First-principles data

Calculations on an adlayer of acac on Al-terminated RuAl(100) (1.07 nm² cell, acac: acetylacetonate) with r²SCAN+rVV10//rev-vdW-DF2 (remark: not checked against measurements; lies above a mixture of thinner and denser layers in rev-vdW-DF2) yield a mean formation energy per adsorbate (1.9 per nm², against CH4(g), H2O(g) and H2(g)) of 3.49 eV.
Calculations on CH3CCHCCH/Mo(321) with optB88-vdW//rev-vdW-DF2 (remark: the same calculation in rev-vdW-DF2 missed its lab check) yield a formation energy (against CH4(g) and H2(g)) of 2.98 eV.
Calculations on Ti(CH3CH(CH2)CH3)F3 on the Al termination of Al3Ti(110) with rev-vdW-DF2 (remark: this method missed its lab check) yield a formation energy (against Ti(s), CH4(g), HF(g) and H2(g)) of -4.00 eV.
Calculations on a free-standing 0.75 nm thick (110) film of CoSi2 in Fm-3m (4 atomic layers, with 5 O atoms/nm² adsorbed in an ordered layer on the top face) with DFT-r2SCAN yield a density of states at the Fermi level (per atom of the conductor) of 0.512 states/(eV atom).
Calculations on the initial uptake of MoCl5 after the inhibitor 1,3-diisopropylimidazol-2-ylidene (100 Pa; a layer with a one-molecule gap in each cell wherever it stays) on bare W(110) vs. amorphous Si3N4, NH2 and NH densities 4.3 and 4.3 nm⁻² (precursor pressure at the surface 10 Pa) with transition-state theory on optB88-vdW//r²SCAN+rVV10 (no better than guessing on published processes) (remark: r2SCAN+rVV10 missed its lab check on sticking probabilities; first steps on ideal surfaces, not a film's selectivity; one patch of a glass that a learned potential made; the slab has a lower form; this approach missed its lab check on selectivity; uptake on Si3N4 may be too high; uptake on W(110) is rough) yield a log10 of the uptake rate on W(110) over that on Si3N4 (250 °C) of 0.0, a log10 of the uptake rate on W(110) over that on Si3N4 (400 °C) of 0.0 and a log10 of the uptake rate on W(110) over that on Si3N4 (550 °C) of 0.4.
Calculations on a Ga atom (neighbours O at 1.81, 1.84, 1.86 and 1.86 Å; nearest metal Zn at 2.89 Å) in amorphous InGaZnO_x (In/Ga/Zn molar ratio 1/3/6) (pristine structure from quench run 1) with HSE06 ΔSCF on r²SCAN geometries (remark: not checked against measurements; a learned potential made the glass) yield a core-level Ga 2p binding-energy shift (relative to its element's mean in the defect-free film) of -0.37 eV.
Calculations on the ligand transfer F* + TiCl4 → Cl* + TiFCl3, which hands Cl to the added Al atom (originally bonded to 5 F) on (01-12) face of α-AlF3 after addition of one AlF3 formula unit (periodic surface cell, 1.92 nm² in area) with rev-vdW-DF2//r²SCAN+rVV10 (remark: not checked against measurements) yield an adsorption energy before reaction (negative if bound) of -1.26 eV, a reaction energy (from the separated reactants to the separated products) of 0.11 eV, a reaction energy (from the separated reactants to the adsorbed products, before desorption) of -1.32 eV and a desorption energy of the gaseous product of 1.43 eV.
With DFT-r2SCAN, we obtain for a 180° ferroelectric domain wall lying in the (21-30) plane of wurtzite AgI (IDB* structure, kink-kink separation 2.5 cells, kink-mediated wall motion using the existing kinks, ε_biax = +3% (⊥ polar axis)) (remark: not checked against measurements) a wall energy of 29.1 mJ/m², a barrier for the whole wall to move one step of 12.2 mJ/m² and a change in polarization across the wall of 37.0 μC/cm².
With HSE06 + Boltzmann transport with a constant relaxation time, we obtain for Ga2PdLu in Cmcm, #63 (r²SCAN meta-GGA geometry, axes labelled b, c, a from longest to shortest) (remark: the same calculation in r2SCAN missed its lab check on Hall coefficients for a constant mean free path) an ordinary weak-field Hall coefficient at 295 K (negative if electron-like) (field along a) of 2.73 ×10⁻¹⁰ m³/C, an ordinary weak-field Hall coefficient at 295 K (negative if electron-like) (field along b) of 4.99 ×10⁻¹⁰ m³/C, an ordinary weak-field Hall coefficient at 295 K (negative if electron-like) (field along c) of 3.94 ×10⁻¹⁰ m³/C and an ordinary weak-field Hall coefficient at 295 K (negative if electron-like) (averaged over directions) of 3.89 ×10⁻¹⁰ m³/C.
With rev-vdW-DF2, we obtain for ring fragment cyclo[C(CH(CH3)2)CH2CH2C(CH3)CHCH] adsorbed on the Ru(10-11) facet (remark: some starts fell apart, so it may be short-lived) a zero-point energy change on adsorption of -0.15 eV, a net Bader charge on the adsorbate of -0.32 e, a work function change on adsorption (one adsorbate per 1.59 nm²) of -0.93 eV and a highest harmonic wavenumber of the adsorbate of 3017 cm-1.
With r²SCAN+rVV10//rev-vdW-DF2, we obtain for the reaction Ti(N(CH3)2)3(NH3)(Cp)* → Ti(N(CH3)2)2(NH3)(Cp)* + N(CH3)2* on N/Ti-terminated TiN(100) (remark: the same calculation in rev-vdW-DF2 missed its lab check; only an estimate, as no saddle converged) an activation barrier from the adsorbed reactant of 1.34 eV.
With ωB97M-V/SMD//B3LYP-D4, we obtain for TS1 of Si(NH2)2F-NHSiH3 + H2O (silicon nitride cluster model, Si–N cleavage, NH3-assisted, aq.) (3 further explicit waters, etchant at 1 mol/L, associative path; at this point: Si-O forms and H transfer) a Si-N Wiberg bond order (bond to the leaving group) of 0.77, an intrinsic atomic orbital charge on the central Si of 1.82 e, an intrinsic atomic orbital charge on the leaving N of -1.19 e and a Si-O Wiberg bond order (forming bond) of 0.17.
Calculations on an In atom (bonded to 7 O; 3.31 Å from the defect) at interstitial H (charge -1; as H on metal; nearest metals Ga at 1.7 Å, In at 2.0 Å, Ga at 2.7 Å, In at 3.3 Å and In at 3.3 Å) in amorphous indium gallium oxide with an atomic In:Ga ratio of 1:1 with HSE06 on r²SCAN geometries (remark: such values missed their lab check, which had only other elements; a learned potential made the glass; usually not the lowest form at this charge) yield a quadrupole coupling C_Q of ¹¹⁵In of -169 MHz.
With CCSD(T)//ωB97X-D3(BJ), we obtain for dissociative electron attachment to gas-phase Al(PH3) giving Al⁻ + PH3 (remark: not checked against measurements) a thermochemical threshold energy at 0 K of -0.17 eV.
With ωB97X-D3(BJ), we obtain for gaseous TiCp2Cl2⁻ (doublet, anion of: dichlorobis(cyclopentadienyl)titanium) a shortest Ti-C distance (center to ligand) of 2.376 Å, a longest Ti-C distance (center to ligand) of 2.431 Å, a Ti-Cl distance (center to ligand) of 2.464 Å, a Cl-Ti-Cl angle of 89 degrees, a Cl-Ti-Cp angle of 107 degrees and a Cp-Ti-Cp angle of 132 degrees.
Calculations on the first transition state in the aqueous cleavage of the Si-N bond of Si(NH2)3-NHSiH3 (a cluster model of silicon nitride) by water (helped by acetic acid) (3 further explicit waters, etchant at 1 mol/L, associative path; at this point: Si-O forms) with B3LYP-D4/C-PCM yield a Si-N distance (bond to the leaving group) of 1.713 Å, a magnitude of the imaginary frequency of 102 cm-1, a Si-O distance (forming bond) of 2.410 Å and an angle between the forming bond and the bond to the leaving group of 86 degrees.
Calculations on solid In2(C7H13N2)2(Me)4 (C7H13N2 has SMILES CC(C)[N-]C1=NCCC1) (molecular solid, P21/c, 2 f.u. per primitive cell, assumed isostructural with the aluminum analogue) with rev-vdW-DF2 (remark: the real compound may be bridged, and far less volatile) yield a mean In-N bond length of 2.222 Å, a mean In-C bond length of 2.192 Å, a shortest intermolecular H-H contact of 2.26 Å, a shortest intermolecular C-H contact of 2.85 Å, a shortest intermolecular C-C contact of 3.62 Å and a shortest intermolecular In-C contact of 4.37 Å.
Calculations on an O atom (neighbours Ga at 1.95 Å (which has 5 O), Zn at 2.00 Å (4 O), In at 2.10 Å (5 O), In at 2.35 Å (6 O)) in amorphous In-Ga-Zn oxide (In:Ga:Zn = 3:1:1) (defect-free, quenched sample 2) with HSE06 ΔSCF on r²SCAN geometries (remark: not checked against measurements; a learned potential made the glass) yield a core-level O 1s binding-energy shift (relative to its element's mean in the defect-free film) of 0.40 eV.
Calculations on the gas-phase dissociative electron attachment e⁻ + IrOF4 → IrOF3⁻ + F with r²SCAN-D4//ωB97X-D3(BJ) (remark: not checked against measurements; a ground state's spin is unsure) yield a thermochemical threshold energy at 0 K of -1.05 eV.
With ωB97M-V//PBE0-D3(BJ), we obtain for the gas-phase reaction La(NEtMe)3 + NH3 → La(NH2)(NEtMe)2 + HNEtMe (remark: not checked against measurements) a reaction enthalpy at 298 K of -1.2 kJ/mol, a Gibbs energy of reaction at 298 K and 1 bar of -11 kJ/mol, a Gibbs energy of reaction at 500 K and 1 bar of -19 kJ/mol and a Gibbs energy of reaction at 700 K and 1 bar of -28 kJ/mol.
Calculations on an O atom (in C8H10O2Ru; bonded to C, and to W of the surface) of reacted tricarbonyl(2,3-dimethylbutadiene)ruthenium (split into C8H10O2Ru (on W) and CO (on W)) on bare (110)-oriented tungsten surface (0.88 nm⁻² coverage) with r²SCAN ΔSCF on r²SCAN+rVV10 geometries (remark: not checked against measurements; other products may be lower) yield a core-level O 1s binding-energy shift (relative to O bonded to C in gaseous Ru(dmbd)(CO)3, after adding the adsorbate-free surface's work function) of -3.46 eV, an initial-state part of the O 1s shift (relative to O bonded to C in gaseous Ru(dmbd)(CO)3, after adding the adsorbate-free surface's work function) of -0.42 eV and a final-state (screening) part of the O 1s shift (relative to O bonded to C in gaseous Ru(dmbd)(CO)3, after adding the adsorbate-free surface's work function) of -3.04 eV.
With DFT-HSE06, we obtain for a vacancy–H defect pair (Va_In–H_i) in bixbyite In2O3 (charge -1, spin 1/2, on the In site with 6 O at a mean 2.19 Å, about C1 symmetry, nucleus: O with 4 In at 2.17 to 2.26 Å, 2.67 Å from the atom with the most spin) (remark: this charge is never the stable one) a principal ¹⁷O hyperfine value (smallest in size) of -0.08 MHz, a principal ¹⁷O hyperfine value (middle in size) of -0.50 MHz, a principal ¹⁷O hyperfine value (largest in size) of -33.7 MHz and a core-polarization part of the isotropic ¹⁷O hyperfine coupling of 9.36 MHz.
With RPBE//r²SCAN+rVV10, we obtain for the reaction O-H* + O-Zr(NEtMe)3* → (O)2Zr(NEtMe)2* + HNEtMe (later ligand exchange; following O-H* + Zr(NEtMe)4 → O-Zr(NEtMe)3* + HNEtMe; the grafted Zr is bonded to one O and one OH of the surface) on a-InGaZnO4 surface, OH coverage 6.9 nm⁻² (slab model with a 1.16 nm² lateral cell) (remark: r2SCAN+rVV10 missed its lab check on barriers; a higher saddle may lie on the way; may be largely strain; one patch of a glass that a learned potential made; other bonds change too; the saddle covers only a later part of the step; the saddle may be that of another motion) a reverse barrier (from the adsorbed products) of 0.94 eV and an overall barrier (largest rise from any state to a later one, desorption included) of 0.16 eV.
Calculations on CH3O* dissociation to CH3* + O* over the Ru/Si-terminated CsCl-type RuSi(110) slab with RPBE//rev-vdW-DF2 (remark: not checked against measurements) yield a reaction energy (each species adsorbed separately) of 0.13 eV.